Formula  Space group  Case  Functional  Average DOS within approximately ±0.4 eV of the Fermi level [states/eV per atom]
Au6ZrMg  C2/m  neutral Vac_Au center (next to 8 Au, 2 Mg and 2 Zr), 32-atom supercell  r²SCAN  0.372
Hf6C5  R-3m  neutral Vac_C center (5-fold site), 33-atom supercell  HSE12s  0.286
Ir2TaTi  P4/mmm  Mo_Ta center, 1-in-8 replacement  DFT-LDA  0.699
Nb4WMo3  P4/mmm  Ta substituting for Mo (site 1 of 2), 1 in 12  vdW-DF2  0.756
YPd5Sn  P4/mmm  neutral Pd vacancy (12-fold site), 28-atom cell  GGA-PBEsol  0.226
Cu3ZnO4  Pm-3m  -  r²SCAN  0.537
NbHf4C5  C2/m  Ti_Hf center (site 1 of 2), 1-in-12 replacement  HSE  0.161
Ti2CSi  P6_3/mmc  Bi_Si center, 1-in-8 replacement  HSE  0.317